First-principles data

LDA gives N substituting for S (site 1 of 2) in Y4CS3 (I4/mmm) (1 in 12) (remark: doubtful: it includes the strain energy of another functional's geometry) a substitution energy of 1.0 eV.

r2SCAN+rVV10 gives Ge substituting for Sb in Cs3SbTe3 (R3m) (1 in 4) a substitution energy of 0.7 eV.

GGA-PBEsol predicts that AgAuMn(100) (I4mm) (5.0 Å thick film) has a mean distance to the nearest neighbour of 2.699 Å, a distance between the film's outermost nuclei of 3.333 Å and a shortest distance between two atoms of 2.677 Å.

rVV10 gives NiPdTaTe₃ (P2₁/m) a bulk modulus of 38 GPa.

GW (G₀W₀@HSE06) predicts that ZnBe₃S₂Se₂ (Cmm2) has a theoretical widest gap near the Fermi level of 3.817 eV and a theoretical gap between filled and empty levels of 3.817 eV.

HSE gives GaLiSSe (Cc) a lattice constant a of 8.095 Å, a lattice constant b of 8.098 Å, a lattice constant c of 6.605 Å, a density of 3.596 g/cm³, a mean distance to the nearest neighbour of 2.356 Å and a mean distance from Se to its 4 nearest neighbours of 2.479 Å.

AM05 gives Y substituting for Hf (site 2 of 2) in Hf2Pt3Ni3 (P63/mmc) (1 in 12) (remark: doubtful: it includes the strain energy of another functional's geometry) a substitution energy of 0.6 eV.

rev-vdW-DF2 gives a ruthenium atom occupying a silicon lattice site in B20 NiSi (P2₁3) (sublattice concentration 1/16) (remark: doubtful: it includes the strain energy of another functional's geometry) a substitution energy of -1.2 eV.

HSE predicts that an arsenic atom occupying an oxygen lattice site (site 2 of 3) in Sn₂BaO₃ (Pca2₁) (sublattice concentration 1/12) (remark: doubtful: it includes the strain energy of another functional's geometry) has a substitution energy of 4.2 eV.

GGA-PBEsol predicts that InAg₆Ba₂ (P3̄m1) has a density of states within about 0.2 eV of the Fermi level of 0.472 states/eV per atom.

GGA-PBEsol gives a selenium atom occupying a tellurium lattice site (site 7 of 7) in Hg₆MgTe₇ (Cm) (sublattice concentration 1/21) a substitution energy of -0.1 eV.

HSE predicts that a zinc atom occupying a magnesium lattice site in Cu₅Mg (P6/mmm) (sublattice concentration 1/6) has a substitution energy of 0.8 eV.

GGA-PBEsol gives a phosphorus atom occupying an oxygen lattice site (1-fold site) in W₂InRbO₈ (P3̄m1) (P doping level: 4.17%) a theoretical widest gap near the Fermi level of 2.387 eV and a theoretical gap between filled and empty levels of 0.000 eV.

r²SCAN predicts that a mercury atom occupying a gallium lattice site in SnGa₂MgAs₄ (I4̄2m) (sublattice concentration 1/10) has a theoretical widest gap near the Fermi level of 0.682 eV and a theoretical gap between filled and empty levels of 0.000 eV.

GGA-PBEsol gives Co substituting for Fe in CaRuFeSi2 (I-4m2) (1 in 5) a substitution energy of -0.5 eV.

r2SCAN+rVV10 predicts that I substituting for Te (site 2 of 3) in WMo3Se5Te3 (Pm) (1 in 6) has a substitution energy of 0.9 eV.